DFT results

Compound; Case; Functional; Remark; Result
an O vacancy with added 2 H near the interface of amorphous SiO2 on amorphous InGaZnO4 (model 2); 2.3 Å into the amorphous InGaZnO4 from interface 1; HSE06; "one site in one model; not checked against measurements"; Eb relative to 2 free H atoms (positive if bound), at fixed charge q = +1 5.19 eV
complex of one oxygen vacancy and 2 hydrogen atoms near the a-Al2O3/a-InGa3Zn2O8 interface; 5.2 Å into the amorphous Al2O3 from interface 1; HISS; "one site in one model; not checked against measurements"; "Eb relative to 2 free H atoms (positive if bound), at fixed charge q = +1 3.78 eV; Eb relative to 2 free H atoms (positive if bound), at fixed charge q = 0 5.47 eV"
an O vacancy with added 2 H near the interface of amorphous Al2O3 on amorphous InGaZn4O7; 0.1 Å into the amorphous Al2O3 from interface 1; HISS; "one site in one model; not checked against measurements"; binding energy of 2 H relative to free atoms (positive = bound), with the Fermi level at the conduction band minimum of amorphous InGaZn4O7 5.46 eV
O vacancy with added 2 H near the interface of amorphous Al2O3 on β-Ga2O3(-201); 1.1 Å into the amorphous Al2O3 from interface 1; HSE06; "one site in one model; a lower structure may be missing; includes a wider rearrangement of the stack; not checked against measurements"; "Eb relative to 2 free H atoms (positive if bound), at fixed charge q = +2 5.22 eV; binding energy (positive if bound) relative to 2 free H atoms (Fermi level at mid-gap of β-Ga2O3) 5.22 eV"
O vacancy with added 2 H near the interface of HfO2/SiO2 on Si0.75Ge0.25(001) strained to Si; 0.1 Å into the amorphous SiO2 from interface 1, the upper (001) face of Si0.75Ge0.25 against SiO2; HSE06; "one site in one model; not checked against measurements"; "Eb relative to 2 free H atoms (positive if bound), at fixed charge q = 0 4.64 eV; binding energy (positive if bound) relative to 2 free H atoms (Fermi level at the VBM of Si0.75Ge0.25) 4.64 eV; binding energy (positive if bound) relative to 2 free H atoms (Fermi level at mid-gap of Si0.75Ge0.25) 4.64 eV; binding energy (positive if bound) relative to 2 free H atoms (Fermi level at the CBM of Si0.75Ge0.25) 4.64 eV"
complex of one oxygen vacancy and 2 hydrogen atoms near the a-HfO2/a-In2O3 interface; 1.0 Å into the amorphous HfO2 from interface 1; HISS; "one site in one model; a lower structure may be missing; not checked against measurements"; Eb relative to 2 free H atoms (positive if bound), at fixed charge q = +2 5.59 eV
complex of one oxygen vacancy and 2 hydrogen atoms near the a-Al2O3/a-InGaZnO4 interface; 5.1 Å into the amorphous Al2O3 from interface 1; r²SCAN; "one site in one model; a nearby site is lower; a lower state of another sort isn't counted; a lower structure may be missing; the passivant doesn't stay bonded at the defect; not checked against measurements"; "E_bind(2 H) referenced to free atoms, positive for binding, at EF = EV of a-InGaZnO4 8.27 eV; passivation energy gain relative to 2 free H atoms (positive = bound), for a midgap Fermi level in a-InGaZnO4 6.76 eV"
an O vacancy with added 2 H near the interface of amorphous Al2O3 on bixbyite In2O3(001); 2.4 Å into the bixbyite In2O3 from interface 1; HSE06; "one site in one model; not checked against measurements"; "Eb relative to 2 free H atoms (positive if bound), at fixed charge q = +2 5.23 eV; Eb relative to 2 free H atoms (positive if bound), at fixed charge q = 0 3.98 eV; binding energy (positive if bound) relative to 2 free H atoms (Fermi level at the CBM of bixbyite In2O3) 5.23 eV"
Si vacancy with added 2 H near the interface of SiO2 on the polar faces of 4H-SiC; 3.2 Å into the 4H-SiC from interface 1, the Si face, (0001), of 4H-SiC against SiO2; r²SCAN; "one site in one model; not checked against measurements"; "Eb relative to 2 free H atoms (positive if bound), at fixed charge q = -1 8.26 eV; Eb relative to 2 free H atoms (positive if bound), at fixed charge q = -2 8.30 eV; binding energy (positive if bound) relative to 2 free H atoms (Fermi level at mid-gap of 4H-SiC) 8.26 eV; binding energy (positive if bound) relative to 2 free H atoms (Fermi level at the CBM of 4H-SiC) 8.09 eV"
complex of one oxygen vacancy and 2 hydrogen atoms near the a-Al2O3/a-SiO2 interface; 0.6 Å into the amorphous Al2O3 from interface 1; HSE06; "one site in one model; not checked against measurements"; "Eb relative to 2 free H atoms (positive if bound), at fixed charge q = 0 4.91 eV; binding energy of 2 H relative to free atoms (positive = bound), with the Fermi level at the conduction band minimum of amorphous Al2O3 4.91 eV"
regular Si-Si bond with added 2 H near the interface of SiO2 on Si(001) (model 2); 1.9 Å into the Si from interface 1; HISS; "one site in one model; the defect moves or rebonds away from this site; not checked against measurements"; "Eb relative to 2 free H atoms (positive if bound), at fixed charge q = 0 4.78 eV; binding energy (positive if bound) relative to 2 free H atoms (Fermi level at the VBM of Si) 4.78 eV; binding energy (positive if bound) relative to 2 free H atoms (Fermi level at mid-gap of Si) 4.78 eV; binding energy (positive if bound) relative to 2 free H atoms (Fermi level at the CBM of Si) 4.78 eV"
complex of one oxygen vacancy and 2 hydrogen atoms near the a-HfO2/a-InGaZn4O7 interface; 1.8 Å into the amorphous InGaZn4O7 from interface 1; r²SCAN; "one site in one model; a lower structure may be missing; the passivant doesn't stay bonded at the defect; not checked against measurements"; "E_bind(2 H) referenced to free atoms, positive for binding, at EF = EV of a-InGaZn4O7 8.71 eV; passivation energy gain relative to 2 free H atoms (positive = bound), for a midgap Fermi level in a-InGaZn4O7 7.39 eV; binding energy of 2 H relative to free atoms (positive = bound), with the Fermi level at the conduction band minimum of amorphous InGaZn4O7 6.07 eV"
an O vacancy with added 2 H near the interface of amorphous HfO2 on amorphous In3GaZn2O8; 0.0 Å into the amorphous HfO2 from interface 2; HISS; "one site in one model; includes a wider rearrangement of the stack; a lower structure may be missing; not checked against measurements"; "Eb relative to 2 free H atoms (positive if bound), at fixed charge q = +2 5.14 eV; binding energy of 2 H relative to free atoms (positive = bound), with the Fermi level at the conduction band minimum of amorphous In3GaZn2O8 5.14 eV"
regular Si-Si bond with added 2 H near the interface of Si4O5N2 on Si(001); 1.0 Å into the Si from interface 1; HISS; "one site in one model; not checked against measurements"; "Eb relative to 2 free H atoms (positive if bound), at fixed charge q = +2 6.02 eV; Eb relative to 2 free H atoms (positive if bound), at fixed charge q = 0 4.70 eV; binding energy (positive if bound) relative to 2 free H atoms (Fermi level at the VBM of Si) 4.94 eV; binding energy (positive if bound) relative to 2 free H atoms (Fermi level at mid-gap of Si) 4.70 eV; binding energy (positive if bound) relative to 2 free H atoms (Fermi level at the CBM of Si) 4.70 eV"
complex of one oxygen vacancy and 2 hydrogen atoms near the a-HfO2/a-InGa3Zn2O8 interface; 2.0 Å into the amorphous HfO2 from interface 1; r²SCAN; "one site in one model; includes a wider rearrangement of the stack; a lower structure may be missing; the passivant doesn't stay bonded at the defect; not checked against measurements"; "E_bind(2 H) referenced to free atoms, positive for binding, at EF = EV of a-InGa3Zn2O8 9.48 eV; passivation energy gain relative to 2 free H atoms (positive = bound), for a midgap Fermi level in a-InGa3Zn2O8 7.77 eV; binding energy of 2 H relative to free atoms (positive = bound), with the Fermi level at the conduction band minimum of amorphous InGa3Zn2O8 6.06 eV"
complex of one oxygen vacancy and 2 hydrogen atoms near the a-Al2O3/a-In3GaZn2O8 interface; 2.6 Å into the amorphous In3GaZn2O8 from interface 1; HISS; "one site in one model; the passivant doesn't stay bonded at the defect; includes a wider rearrangement of the stack; not checked against measurements"; binding energy of 2 H relative to free atoms (positive = bound), with the Fermi level at the conduction band minimum of amorphous In3GaZn2O8 4.71 eV